Simulation summary

We ran r²SCAN on F substituting for O in Li₂PdO₂ (space group Immm) (1-in-18 replacement) and found that its total magnetic moment per cell is 1 μB and its maximum atom-resolved spin moment is 0.284 μB.
We ran GGA-PBEsol on As substituting for Se (site 1 of 4) in ordered Cd₀.₇₅Zn₀.₂₅Se (space group P3m1) (6.25% As substitution) (remark: doubtful: the moment doesn't fit the electron count, so bands are partly filled on this k-mesh) and found that its total magnetic moment per cell is 0.556 μB and its maximum atom-resolved spin moment is 0.103 μB.
When N substituting for C (site 1 of 6) in SnSi₅C₆ (space group P3m1) (4.17% N substitution) is calculated with r²SCAN (remark: doubtful), the total magnetic moment per cell is 0.457 μB and the maximum atom-resolved spin moment is 0.019 μB.
When a neutral N vacancy defect in cubic AlN (space group F4̄3m) (54-atom supercell) is calculated with optB88-vdW, the total magnetic moment per cell is 0.997 μB and the maximum atom-resolved spin moment is 0.029 μB.
We ran r²SCAN+rVV10 on Ni substituting for B in LiBSiO4 (space group I-4) (1 in 5) and found that its total magnetic moment per cell is 3 μB and its maximum atom-resolved spin moment is 1.899 μB.
When N substituting for O (next to 1 Ga and 3 In) in InGaO₃ (space group Cm) (8.33% N substitution) is calculated with GGA-PBE, the total magnetic moment per cell is 1 μB and the maximum atom-resolved spin moment is 0.331 μB.
When a neutral Zn-on-In antisite in cubic ZnIn₂S₄ (space group Fd3̄m) (28-atom supercell) is calculated with GGA-PBE, the total magnetic moment per cell is 0.962 μB and the maximum atom-resolved spin moment is 0.076 μB.
When neutral interstitial F in Ga₃AsN₂ (space group Cmc2₁) (36-atom supercell) is calculated with r²SCAN, the total magnetic moment per cell is 1 μB and the maximum atom-resolved spin moment is 0.244 μB.
We ran rSCAN on Cd substituting for Ga in In₂GaSb₃ (space group I4̄m2) (1-in-5 replacement) (remark: doubtful) and found that its total magnetic moment per cell is 0.239 μB and its maximum atom-resolved spin moment is 0.014 μB.
When a neutral O self-interstitial in KBa₃Ru₂O₉ (space group P6₃/mmc) (30-atom supercell) is calculated with LDA, the total magnetic moment per cell is 8 μB and the maximum atom-resolved spin moment is 1.541 μB.
When a neutral Mg vacancy defect in MgO (space group Fm3̄m) (54-atom supercell) is calculated with GGA-PBEsol, the total magnetic moment per cell is 1.967 μB and the maximum atom-resolved spin moment is 0.158 μB.
When a neutral W vacancy defect (next to 3 S and 3 Se) in WSeS (space group P6̄m2) (36-atom supercell) is calculated with r²SCAN+D3(BJ) (remark: doubtful), the total magnetic moment per cell is 0.226 μB and the maximum atom-resolved spin moment is 0.049 μB.
We ran r²SCAN+D3(BJ) on C substituting for N (site 2 of 6) in Ga₄ScAlN₆ (space group Cm) (1-in-18 replacement) and found that its total magnetic moment per cell is 1 μB and its maximum atom-resolved spin moment is 0.453 μB.
When Se substituting for Cl in CdCl2-type NiCl₂ (space group R3̄m) (7.14% Se doping, -4.5% biaxial strain in the (0001) plane) is calculated with GGA-PBE, the total magnetic moment per cell is 13 μB and the maximum atom-resolved spin moment is 1.442 μB.
When a neutral Mn-on-Te antisite (site 3 of 5) in MnZn₄Te₅ (space group Cm) (30-atom supercell) is calculated with GGA-PBE, the total magnetic moment per cell is 18 μB and the maximum atom-resolved spin moment is 4.171 μB.
When Sb substituting for Pb in tetragonal PbTiO₃ (12.5% Sb substitution) is calculated with PBE+U (remark: doubtful), the total magnetic moment per cell is 0.000 μB and the maximum atom-resolved spin moment is 0.000 μB.
When a neutral O vacancy defect (2-fold site) in beta-Mn₂V₂O₇ (33-atom supercell) is calculated with r²SCAN (remark: not the ground state), the total magnetic moment per cell is 32 μB and the maximum atom-resolved spin moment is 3.901 μB.
When Sc substituting for Mo in ordered W₀.₅Mo₀.₅Te₂ (space group P3̄m1) (16.7% Sc substitution) is calculated with GGA-PBEsol (remark: doubtful: the moment doesn't fit the electron count, so bands are partly filled on this k-mesh), the total magnetic moment per cell is 1.624 μB and the maximum atom-resolved spin moment is 0.415 μB.
We ran r²SCAN+rVV10 on As substituting for C in Ti₂CO₂ (space group I4̄m2) (1-in-5 replacement) (remark: doubtful: the moment doesn't fit the electron count, so bands are partly filled on this k-mesh) and found that its total magnetic moment per cell is 0.852 μB and its maximum atom-resolved spin moment is 0.082 μB.
When a neutral Cu interstitial in K2MgZnF6 (space group Fm-3m) (30-atom cell) is calculated with revPBE+D3 (remark: doubtful), the total magnetic moment per cell is 1 μB and the maximum atom-resolved spin moment is 0.369 μB.
When a neutral Si vacancy defect (site 9 of 11) in GeSi₁₁ (space group P3m1) (36-atom supercell) is calculated with rVV10, the total magnetic moment per cell is 0.095 μB and the maximum atom-resolved spin moment is 0.008 μB.
We ran GGA-PBEsol on Cu substituting for Zn in ordered Mg₀.₅Zn₀.₅O (space group P3m1) (1-in-9 replacement) and found that its total magnetic moment per cell is 0.999 μB and its maximum atom-resolved spin moment is 0.576 μB.
When N substituting for O (next to 2 Sn) in Ba2ZrSnO6 (space group P4/mmm) (16.7% N) is calculated with mBJ, the total magnetic moment per cell is 1 μB and the maximum atom-resolved spin moment is 0.727 μB.
When a neutral As self-interstitial in ordered GaP₀.₅As₀.₅ (space group R3m) (32-atom supercell) is calculated with GGA-PBEsol (remark: doubtful), the total magnetic moment per cell is 0.112 μB and the maximum atom-resolved spin moment is 0.029 μB.